HISS gives an O dangling bond (backed by one Si) near the interface of SiO₂ on Si₀.₅Ge₀.₅(001) strained to Si (5.3 Å into the amorphous SiO2 from interface 1, total charge 0, reaction: O-H + H′2 → O-H′ + HH′) (remark: one path at one site in one model; the products have a lower arrangement; the same calculation in HSE06 missed its lab check) an energy of the final configuration relative to an isolated uncharged passivated centre and one H₂ molecule in vacuum of 0.04 eV.
ωB97X-D3(BJ) predicts that the gas-phase ligand exchange Pt(CH₃)₂(cod) + SiCl₄ ⟶ Pt(CH₃)Cl(cod) + SiCl₃CH₃ (cod: 1,5-cyclooctadiene) has a singlet TS entropy relative to isolated reactants (T = 298 K, p = 1 bar) of -180.5 J/(mol K) and a zero-point energy of the singlet transition state relative to the separated reactants of 4.1 kJ/mol.
rev-vdW-DF2//r²SCAN+rVV10 gives the removal of one surface atom as Si(g) on H-saturated 4H-SiC(000-1) (one H on each topmost C) after 1.0 O/nm² of adsorption (periodic surface cell, 0.98 nm² in area) (remark: not checked against measurements; a rebuilt layer, which a real surface needn't reach; an upper bound; on the hexagonally stacked one of this polytype's two terraces) a minimum removal energy over the sites sampled, any ligands coming from the surface of 8.41 eV.
HSE06 (partly with r²SCAN force constants) + T-matrix and Boltzmann transport gives Be on Ga's site in ZnInGaO4 [R3m] (ordered model, charge -1, no free-carrier scattering, 1e20 defects/cm³) (remark: the same calculation in r2SCAN missed its lab check on dopants that give free carriers; the defect's scattering is probably a little low; the real, disordered material conducts heat much less well) a mean phonon scattering rate at 0.5 THz due solely to defect-induced IFC changes of 0.018 ns⁻¹ and a mean phonon scattering rate at 1.5 THz due solely to defect-induced IFC changes of 1.5 ns⁻¹.
r²SCAN+rVV10 with HSE06 band edges + a hydrogenic model with r²SCAN's band mass gives Sn on Al's site in GaAlSb2 [P-4m2] (an ordered alloy, in the growth that favours it most, with chemical potentials relative to the elements of -0.01 eV for Sn and -0.48 eV for Al) (remark: not converged with the cell's size; not checked against measurements) a formation energy at the VBM for charge state 0 of 0.79 eV.
ωB97X-D3(BJ) gives the transition state of the gas-phase protolysis SiH(N(CH3)2)3 + N2H4 → SiH(N(CH3)2)2(NHNH2) + HN(CH3)2 (reaction path with spin multiplicity 1) a bond-forming H···N distance of 1.25 Å and a Mayer bond order of the forming H-N bond of 0.50.
LAK on r²SCAN geometries predicts that an O atom (bonded to 3 In and 1 Ga at 1.87 to 2.46 Å) in amorphous indium-gallium oxide (3:1 In:Ga) (quenched structure 7, no defects) (remark: such values missed their lab check; a learned potential made the glass; the sign means little, as η is near 1) has a ¹⁷O quadrupolar coupling constant C_Q of -2.46 MHz.
BEEF-vdW on rev-vdW-DF2 geometries gives an ordered monolayer of the silanetriol C6H7F9O3Si (O-H* + R-Si(OH)3 → O-Si(OH)2R* + H2O, R = 1H,1H,2H,2H-perfluorohexyl) on β-Si₃N₄(0001) with OH at 6.0 × 10¹⁴ cm⁻² and NH at 6.0 × 10¹⁴ cm⁻² (2 molecules per square nanometre, with 1 in the computational cell) (remark: this kind of calculation missed its lab check; such changes were mostly too negative; the silanes aren't cross-linked) a work function change upon coating (vacuum level shift, no band bending) of -1.37 eV.
HSE06-D3(BJ)//r²SCAN+rVV10 gives the etch step CF4(g) → CF2 (on 1 N) + 2 F (each on 1 Al), with the surface's Al-N formed, and Al-N parted (CF4 breaking its C-F bond) on unpassivated AlN(10-10) surface (simulation box with 0.93 nm² in-plane area) (remark: not checked against measurements; crowded by its periodic images) an E_ads of the reactant (negative if bound) of -0.28 eV and a reaction energy from separated reactants to product of -5.23 eV.
RPBE predicts that Si diffusing along the Cu(111)/TiN(111) CSL interface (N termination) (4:3 heterointerface supercell, azimuthal angle 30°, misfit strain of -2.4% and -2.4% accommodated in TiN) (remark: the same calculation in r2SCAN missed its lab check; an idealized interface) has a Q = E_f + E_m along [-101] (E_f = 0 if no defect must form) of 0.80 eV, a Q = E_f + E_m along [1-21] (E_f = 0 if no defect must form) of 0.80 eV, an activation energy in the easiest direction minus the bulk value of -0.76 eV and a Q_gb − Q_v + E_seg (minimum over directions, E_seg < 0 for segregation) of -1.07 eV.
r2SCAN predicts that Al migration by the vacancy mechanism in HfC [Fm-3m] (on Hf's site, paired with a vacancy of Hf) has a Q_B(Al, TS) from Bader charge analysis of 2.41 e, a magnetic moment of Al at the transition state of 0 μB, a transition-state relaxation volume of 1.7 Å³ and a shortest Al-C interatomic distance at the saddle point of 2.04 Å.
r2SCAN predicts that a substitutional Zn impurity at the Y site (Zn_Y) in cubic Y₂O₃ [#206] (at the Y site with 6 O neighbors (average distance 2.28 Å), spin moment 0 μB in the -1 charge state and 1 μB in the -2 charge state) (remark: it has rearranged away from the named sites; one charge is never the lowest (negative U); one vibration describes it poorly; one charge would lose its carrier to a band; the host also self-traps holes; from an extrapolated curve; such barriers missed their lab check, and real ones can be far lower) has a Marcus barrier for hole capture in charge state -2 of 1.31 eV.